bare, unpassivated (100) TiC, surface C atom (bonded to 5 Ti; level with the surface's top heavy atom; one of 13 alike) by r2SCAN+rVV10 => shortest bond length C-Ti 2.16 Å, longest bond length C-Ti 2.20 Å